LDA run on Y-substituted wurtzite Al0.75Sc0.25N (12.5% cation-site substitution), single-domain, fully relaxed Al30Sc12Y6N48 supercell, one special quasi-random structure (remark: not checked against measurements) finished: stiffness matrix element C11 = 275 GPa, stiffness matrix element C12 = 155 GPa, stiffness matrix element C13 = 134 GPa, stiffness matrix element C33 = 190 GPa, stiffness matrix element C44 = 95 GPa
r2SCAN run on gadolinium- and titanium-doped Pca2_1 HfO2 with the two dopants on 6.25% and 3.12% of the cation sites respectively and 1.56% of the O sites vacant for charge compensation, stress-free, single Hf29Gd2TiO63 special quasirandom structure, collective polarization reversal through the Pbcm intermediate with oxygen crossing the cation planes (remark: not checked against measurements) finished: switching barrier Eb = 162.0 meV per formula unit, E_reversed − E_initial (dopants fixed in place) = 8.5 meV per formula unit, spontaneous polarization Ps (half the switched charge along c) = 69.2 μC/cm²
PBEsol run on wolfram in Im-3m, Al at a substitutional site (remark: this method missed its lab check) finished: hydrostatic strain-induced shift in formation energy at ΔV/V = -1.5% = -46 meV, hydrostatic strain-induced shift in formation energy at ΔV/V = +1.5% = 37 meV, E_f(ε) − E_f(0) for biaxial strain ε = -2% in the (110) plane = -100 meV, E_f(ε) − E_f(0) for biaxial strain ε = +2% in the (110) plane = 31 meV, ΔEf at -1% strain under uniaxial stress along [100] = -20 meV, ΔEf at +1% strain under uniaxial stress along [100] = 5 meV
r2SCAN+rVV10//rev-vdW-DF2 run on elementary step CHCC* + * → CCC* + H* on Ru(10-15) (remark: the same calculation in rev-vdW-DF2 missed its lab check) finished: ETS − EIS, with the adsorbed reactant as initial state = 1.21 eV
r2SCAN + a Boltzmann size-effect model run on C49-titanium disilicide, (010) single crystal, transport along [100], fully diffuse surface scattering (p = 0) (remark: not checked against measurements; its bulk resistivity comes from a calculation that missed its lab check) finished: resistivity of a 5 nm wide square wire at 295 K = 41.7 micro-ohm cm, resistivity of a 10 nm wide square wire at 295 K = 27.9 micro-ohm cm, resistivity of a 20 nm wide square wire at 295 K = 20.7 micro-ohm cm
r2SCAN+rVV10 run on w-Al0.67Sc0.33N(0001) capacitor (Pt(111) electrodes, shorted, V = 0), 8 cation planes thick, ordered alloy with zigzag chains of the rarer cation, at +2% biaxial strain, fcc Pt strained to fit the film, abrupt single-domain model (remark: this method missed its lab check; includes any change in the interface's bonding) finished: Φn(P away from electrode) − Φn(P toward electrode) = -0.10 eV, n-type SBH difference between polarization states (away from minus toward the electrode, scaled to large film thickness) = -0.10 eV, effective screening length λ_eff = -0.005 Å
rev-vdW-DF2 run on reaction AlH3(N(CH3)3)* → AlH2(N(CH3)3)* + H* on Mo(110) precovered with 5.3 Br per nm², in-plane cell area 1.12 nm² (remark: this method missed its lab check on clean surfaces' barriers; the layer rearranges into a higher form than its reference, and a lower one may exist; it may split as it lands) finished: ETS − EIS, with the adsorbed reactant as initial state = 0.20 eV
HSE06+D3(BJ)//r2SCAN+rVV10 run on Al_6 on single-layer WSe2, unreacted adsorbed state (remark: the same calculation in r2SCAN+rVV10 missed its lab check; the flat form isn't level) finished: energy of the heaped or upright form less the flat-lying form = -0.70 eV